Sn₃PtS₂Se₆, nanosheet / r2SCAN (remark: doubtful) / ionization energy: 6.2 eV
tetragonal Co₃S₄ (I4₁/amd), neutral N interstitial (Nᵢ), 28-atom simulation cell / PBE / density of states within about 0.4 eV of the Fermi level: 0.614 states/eV per atom